First-principles data

With HSE06, we obtain for the Cd_{Ga} defect in monoclinic gallium oxide (charge +1, spin 1, on the Ga site with 6 O at a mean 2.00 Å, about Cs symmetry, nucleus: O with 3 Ga at 1.89 to 2.13 Å and 1 Cd at 2.13 Å, 2.99 Å from the atom with the most spin) a principal component of A(¹⁷O) with the smallest absolute value of 5.83 MHz, a ¹⁷O principal hyperfine coupling constant (middle by magnitude) of 6.00 MHz, an oxygen-17 hyperfine interaction tensor eigenvalue farthest from zero of -60.2 MHz and a core-polarisation term of the isotropic ¹⁷O HFCC of 19.0 MHz.

With rev-vdW-DF2, we obtain for an ordered monolayer of the phosphonic acid C12H27O3P (R-PO(OH)2 → RPO3H* + ½ H2, R = dodecyl) on clean Al(111) (1-molecule cell, 4.84 molecules/nm²) (remark: this kind of calculation missed its lab check; such tilts were far too large) a θ_tilt of the chains (vs surface normal) of 36 deg.

Calculations on Mg on Al's site next to interstitial H in rhombohedral LaAlO3 [R-3c] (in its lowest form at each charge) with HSE06 (remark: rough, as the host's stress is far from linear; it may have changed its form; not checked against measurements) yield a (0/-2) charge transition level above the VBM at +1% strain under uniaxial stress along [100], most favorable defect orientation of 4.371 eV.

With TASK, we obtain for near-interface C_O in an a-HfO2/a-InGa3Zn2O8 stack (0.1 Å from interface 1 on the amorphous HfO2 side) (remark: one site in one model; shallow levels aren't counted; includes a wider rearrangement of the stack; its depth differs with its charge) a stable charge state at the VBM of amorphous InGa3Zn2O8 of 6 e and a charge state of lowest formation energy at the conduction band minimum of amorphous InGa3Zn2O8 of 2 e.

With PBEsol + Landauer transport, we obtain for substitutional Ni on the Al site of the Σ9(221)[1-10] symmetric tilt grain boundary in CsCl-type RuAl (with 3.75 solute atoms per square nanometre) (remark: the same calculation in r2SCAN missed its lab check on pure metals' clean boundaries; may not be converged) an impurity-induced excess boundary resistance (resistance × area) of 0.38 fΩ m², an area-specific resistance of 1.20 fΩ m², a R̄ of 62.3 % and a Landauer conductance divided by cross-sectional area of 0.5195 ×10¹⁵ S/m².

Calculations on the etch step (*Si)(*SiH)Si(OH)2 + H2O(g) + NH3(g) → (*Si)Si(OH)3 + *SiH2 + NH3(g) (H2O breaking the Si-Si chain bond, with NH3 as the proton's relay; once the site has reacted with 1 H2O) on H/Si(110) at a coverage of one H on every top-layer Si atom (computational cell spanning 1.25 nm² in the surface plane) with RPBE//r2SCAN+rVV10 (remark: not checked against measurements) yield a ΔE_ads of the co-adsorbed reactant pair (negative if favorable) of -0.43 eV.

With PBE0-D3(BJ)/SMD//B3LYP-D4, we obtain for the aqueous oxidation of the Ge-Si bond in Ge(SiH3)2(OH)-SiH3, a cluster model of SiGe, by peracetic acid with HF (+3 explicit H2O, [preassociated etchant] = 1 M, one-step oxidation) (remark: this method missed its lab check; the change with temperature is unreliable; ωB97M-V's barriers for Ge and SiGe are far above those from measured etch rates) a base-10 logarithm of the per-bond Eyring rate in s⁻¹ at 80 °C and a pre-associated etchant concentration of 1 mol L⁻¹ of 1.8.

With r2SCAN+rVV10//rev-vdW-DF2, we obtain for the reaction HfHCpCl* → HfCpCl* + H* on Hf/N-terminated HfN(100) (remark: the same calculation in rev-vdW-DF2 missed its lab check) an activation energy (Ea) relative to the adsorbed reactant state of 0.98 eV.

Calculations on the first transition state in the aqueous cleavage of the Hf-O bond of Hf(OH)3-OHf(OH)3 (a cluster model of HfO2) by HF (4 further explicit waters, etchant at 1 mol/L, a path on which the metal first binds the new group; at this point: Hf-F forms) with B3LYP-D4/C-PCM yield a Hf-O bond distance (bond to the leaving group) of 2.136 Å, an imag. freq. (abs. value) of 104 1/cm, a bond-forming Hf–F distance of 3.103 Å and an angle between the incoming and leaving groups at the reaction center of 80 deg.

Calculations on the reaction Ir(EtCp)(chd)(g) + 3/2 O3(g) → Ir(s) + cyclo[C(CHCH3)CHCHCHCH](g) + C6H6(g) + 3/2 O2(g) + 3/2 H2O(g) (chd: 1,3-cyclohexadiene) with ωB97M(2) with measured sublimation enthalpies (remark: the same calculation in ωB97M-V missed its lab check) yield a heat of reaction at 298 K (ΔH) of -4.87 eV.

Calculations on the reaction GeH3* + H* → GeH2* + H2(g) (elimination from an adsorbed fragment; the group's H leaves with the other site's H) at two bonded surface atoms (Ge-GeH3 and Ge-H) on otherwise H-terminated Ge(110) (cell cross-section 1.36 nm² parallel to the surface) with r2SCAN+rVV10 (remark: not checked against measurements; other bonds change too) yield a reaction energy to the separated products of 1.55 eV, an E_rxn, adsorbed final state, no desorption of 1.49 eV and a desorption energy of the gaseous product of 0.06 eV.

Calculations on an O atom (bonded to 1 Ti at 1.84 Å and 1 Ta at 1.92 Å with an angle of 153°; 3.5 Å from the defect's centre; 2.0 Å into the amorphous Ta2O5 from the electrode's outer plane) at interstitial H (2.4 Å into the amorphous Ta2O5 from the electrode's outer plane) in a stack of amorphous Ta2O5 between TiN(001) electrodes with 5.2 more O per nm² with r2SCAN ΔSCF (remark: atoms' shifts narrowly missed their lab check; one small model of the interface) yield an O 1s binding energy shift with respect to the same atom without the defect of 0.35 eV.

Calculations on Tc on In's site in bixbyite In2O3 [Ia-3] (charge +2, spin 1, on the In site with 6 O at a mean 2.19 Å, about C2 symmetry, nucleus: In with 6 O at 2.10 to 2.37 Å, 3.41 Å from the atom with the most spin, mean of 2 alike) with PBEsol on HSE06 geometries (remark: the isotropic part lacks core polarization) yield a Fermi contact hyperfine parameter a of ¹¹⁵In of 27.5 MHz and an anisotropic ¹¹⁵In hyperfine interaction constant b (A∥ = a + 2b) of 1.43 MHz.

Calculations on the etch reaction ScF3(s) + 2 CH3CN(g) → ScF3(CH3CN)2(g) of ScF3 bulk [Pm-3m] with HSE06-D3(BJ)//r2SCAN+rVV10 (remark: only r2SCAN+rVV10 has a lab check's verdict) yield an overall reaction energy per removed atom of 1.81 eV.

Calculations on the etch step (*O)3SiF + H2O(g) → (*O)2SiF(OH) + *OH (H2O breaking the Si-O back bond) on α-cristobalite SiO2(101) surface with 4.9 NH2 groups per nm² (computational cell spanning 1.63 nm² in the surface plane) with r2SCAN+rVV10 (remark: not checked against measurements; the surface is metastable, as it has a lower form) yield an adsorption energy E_ads before reaction (negative = exothermic) of -0.52 eV and a product energy minus the sum of the isolated reactant energies of -0.25 eV.

With PBEsol ΔSCF on r2SCAN geometries, we obtain for the Hf_{La} defect in hexagonal lanthanum oxide [P-3m1] (charge +1, on the O site with 4 La at 2.37 to 2.45 Å, atom: O with 4 La at 2.30 to 2.57 Å and 3 O at 2.85 to 2.87 Å, part of the defect) (remark: such values missed their lab check) an O 1s BE shift referenced to the mean over O sites in the pristine host of -0.02 eV.

Calculations on Ti(OiPr)4 adsorbed on bare Si0.5Ge0.5(100), with buckled dimers (p(2×2)) (non-dissociative adsorption, θ = 0.41 nm⁻²) with r2SCAN+rVV10 (remark: this method missed its lab check; one random arrangement of the alloy) yield an adsorption energy, defined as E(adsorbate/surface) − E(surface) − E(free adsorbate) of -2.73 eV.

Calculations on Al on In's site near the interface of amorphous Al2O3 on amorphous In3GaZn2O8 (2.3 Å into the amorphous In3GaZn2O8 from interface 1, at a site bonded to 5 O) with r²SCAN (remark: one site in one model; shallow levels aren't counted) yield a stable charge state at the VBM of amorphous In3GaZn2O8 of 1 e and a charge state of lowest formation energy at the conduction band minimum of amorphous In3GaZn2O8 of 0.00 e.

With transition-state theory on r2SCAN+rVV10, we obtain for the reaction Si2Cl6 → SiCl3* + SiCl3* (dissociative adsorption; SiCl3 = trichlorosilyl) on bare (101) surface of anatase TiO2 (calculated in a cell of 1.16 square nanometers) (remark: this method missed its lab check on barriers) a log10(kf/s⁻¹) at 300 °C starting from the adsorbed pre-reaction complex of 2.1 and a log10(kf/s⁻¹) at 400 °C starting from the adsorbed pre-reaction complex of 3.7.

With detailed balance with unit sticking on rev-vdW-DF2, we obtain for Zr(CH3)2Cp2 adsorbed on Si-terminated ZrSi2(021) (axes c < a < b) (remark: this method missed its lab check on binding energies) a common logarithm of the desorption rate coefficient k_des in s⁻¹ at 200 °C of 6.2, a common logarithm of the desorption rate coefficient k_des in s⁻¹ at 300 °C of 8.3 and a common logarithm of the desorption rate coefficient k_des in s⁻¹ at 400 °C of 9.8.

With r²SCAN, we obtain for the Rh_{Ga} defect in zinc-blende gallium phosphide (net magnetization 0 μB (q = +2), 1 μB (q = +1)) (remark: one charge would lose its carrier to a band; such barriers missed their lab check, and real ones can be far lower) a classical hole capture barrier at charge +1 from the configuration coordinate diagram of 0.05 eV and an Eb (Marcus), hole capture, q = +1 of 0.04 eV.

With LAK with a full core hole on r2SCAN geometries, we obtain for an O atom (of a hydroxyl; neighbours Zn at 2.05 Å (which has 5 O), In at 2.26 Å (6 O), In at 2.27 Å (6 O); H at 0.968 Å; 0.97 Å from the defect) at interstitial H (charge +1; as a hydroxyl; nearest metals Zn at 2.5 Å, In at 2.7 Å, In at 2.8 Å, In at 2.8 Å and In at 3.4 Å) in amorphous multicomponent oxide with In, Ga and Zn cations in a mole ratio of 10:1:1 (1 eV broadening applied, energy calibrant: measured ZnO peak) (remark: such values missed their lab check; a learned potential made the glass) an oxygen K-edge XAS onset (0.25 Mb cross-section threshold) of 533.07 eV, a center of mass of the O K-edge XAS spectrum between 528 and 548 eV of 539.08 eV, an E_peak (O K-edge XAS, peak 1 of 2) of 536.0 eV and an O K-edge XAS peak position (peak 2 of 2) of 540.6 eV.

Calculations on a shorted capacitor of tetragonal (P4mm) BaTiO3 (001) between Ru(0001) electrodes (11 cation planes thick, ending in TiO2, hcp Ru strained to fit the film, abrupt single-domain model) with LDA on r2SCAN+rVV10 geometries (remark: the same calculation in r2SCAN+rVV10 missed its lab check; carriers spilled into the film in r2SCAN+rVV10, so barriers and fields reflect a pinned band edge, not the interface; includes any change in the interface's bonding) yield a change in the interfacial barrier EC − EF on ferroelectric switching (P away from minus toward the electrode) of 0.25 eV.

Calculations on Si_{Al}–Si_{Al} in corundum (alumina) (charge -1, spin 1/2, about C3 symmetry, nucleus: Al with 6 O at 1.84 to 2.01 Å, 4.37 Å from the atom with the most spin, mean of 3 alike) with HSE06 (remark: this charge is never the stable one) yield a ²⁷Al CQ of 3.12 MHz, a nuclear quadrupole coupling asymmetry η of 0.25, a Voronoi atomic spin population ρ of 0.003 electrons, an integrated s spin density inside the atomic PAW sphere of 0.001 electrons and a site-projected net spin of p character (PAW sphere) of 0.001 electrons.

With r2SCAN+rVV10, we obtain for substitutional F on the Te site in freestanding GaTe monolayer (remark: not checked against measurements) an E_f(q = 0), F2 gas and solid Te references of -1.38 eV.

With r2SCAN+rVV10, we obtain for a shorted capacitor of wurtzite Al0.67Sc0.33N (0001) on Pt(111) and under Nb-ended NbN(111) (8 cation planes thick, ordered alloy with zigzag chains of the rarer cation, fcc Pt and rock-salt NbN strained to fit the film, abrupt single-domain model, polarized toward the top interface, planes counted from the interface that the polarization points away from) (remark: not checked against measurements; the top electrode is strained by up to 5.0%) an out-of-plane polar off-centering of cations relative to anions in cation plane 7 of 0.45 Å and an out-of-plane polar off-centering of cations relative to anions in cation plane 8 of 0.42 Å.

With r²SCAN, we obtain for Ni_i in amorphous TiO2 (defect charge +2, energetically preferred site of each cell, arithmetic mean over cells) (remark: this method missed its lab check; a learned potential made the glass) a minimum interatomic distance to Ni of 1.97 Å.

With HSE06 on r2SCAN geometries, we obtain for an O atom (bonded to 2 In and 2 Zn; 3.49 Å from the defect) at an O vacancy (charge +2; the missing O was bonded to 1 In, 1 Ga and 2 Zn; nearest metals Zn at 1.9 Å, Zn at 2.2 Å, Ga at 2.4 Å, In at 2.6 Å and Zn at 3.1 Å) in amorphous multicomponent oxide with In, Ga and Zn cations in a mole ratio of 5:1:6 (remark: such values missed their lab check; a learned potential made the glass) a NQCC C_Q for ¹⁷O of 2.23 MHz.

With ωB97M-V/SMD//B3LYP-D4, we obtain for the aqueous cleavage of the Ti-O bond of Ti(OH)3-OTi(OH)3 (a cluster model of TiO2) by H3PO4 (4 further explicit waters, etchant at 1 mol/L, a path on which the metal first binds the new group) (remark: this method missed its lab check; the change with temperature is unreliable; a lower path may exist; the metal has fewer neighbors than in many solids, so may react far more easily than its film; the metal may hold too few waters; ωB97M-V's barriers on metals are below measured ones; forms with a further bridge, which can be much lower, were left out) a largest free energy barrier at 80 °C measured from the reactants or any preceding minimum of 46.7 kJ/mol, a per-bond log10 TST rate (rate in s⁻¹) for 1 M etchant at T = 80 °C of 6.0, a largest free energy barrier at 160 °C measured from the reactants or any preceding minimum of 47.3 kJ/mol and a per-bond log10 TST rate (rate in s⁻¹) for 1 M etchant at T = 160 °C of 7.3.

Calculations on the Si-O bond hydrolysis of SiF3-OH with H3PO4 assistance in aqueous medium (associative attack at 1 molar etchant, with 3 more water molecules included explicitly) with r2SCAN-D4/SMD//B3LYP-D4 (remark: this method missed its lab check) yield a G(TS4) − G(separated reactants) for Si-O cleavage at 25 °C of 24.3 kJ/mol and a free energy of the product complex with respect to the isolated reactants at 25 °C of 0.9 kJ/mol.

With PBEsol on HSE06 geometries, we obtain for La_{Zr}–Vac_{O} in monoclinic zirconia [P2_1/c] (charge +2, spin 1/2, on the O site with 3 Zr at a mean 2.09 Å, about C1 symmetry, nucleus: Zr with 7 O at 2.04 to 2.62 Å, 2.62 Å from the atom with the most spin) a CQ(⁹¹Zr) of -50.0 MHz and a Voronoi atomic spin population ρ of -0.004 electrons.

Calculations on the La_{Ti} defect in titanium [P6_3/mmc] with PBEsol on r2SCAN geometries (remark: not checked against measurements) yield a solution energy of La relative to bulk La of 1.58 eV.